With r2SCAN on r2SCAN+rVV10 geometries, we obtain for an F atom (bonded to Hf of the surface) of reacted SiMe3F (split into C3H9Si (on O) and F (on Hf)) on clean monoclinic HfO<sub>2</sub>(-111) surface (surface coverage 0.76 nm⁻²) (remark: other products may be lower) a Bader charge on F in the ground state of -0.77 e, a Bader charge on F in the core-hole state, including the charge of the hole of -0.01 e and a number of electrons gained by the adsorbate on core-hole formation from Bader analysis, which overestimates the charge transfer of 0.21.

Calculations on Cl diffusion along the Σ3(112)[1-10] symmetric tilt GB in fcc Rh with r2SCAN (remark: this method missed its lab check; may depend on the cell's width) yield an E<sub>m</sub>(Cl_i) along [11-1], interstitial or interstitialcy of 2.34 eV.

With HISS, we obtain for a native oxygen interstitial complexed with zirconium replacing silicon in low quartz (SiO<sub>2</sub>) (N↑ − N↓ equivalent to 1 μB at q = -1 and 0 μB at q = -2, higher-lying local minimum at q = -2) a ΔQ (-1/-2) of 12.39 amu^½ Å and a largest single-atom relaxation between charge states -1 and -2 of 2.14 angstrom.

With r2SCAN on HSE06 geometries, we obtain for Sn on In's site next to interstitial O in bixbyite In2O3 (space group Ia-3) (charge 0, spin 1/2, on the In site with 6 O at a mean 2.19 Å, about C1 symmetry, nucleus: In with 6 O at 2.13 to 2.31 Å, 3.17 Å from the atom with the most spin) (remark: this charge is never the stable one; the isotropic part lacks core polarization) an A<sub>iso</sub>(¹¹⁵In) of -59.7 MHz and an anisotropic ¹¹⁵In hyperfine interaction constant b (A∥ = a + 2b) of -1.32 MHz.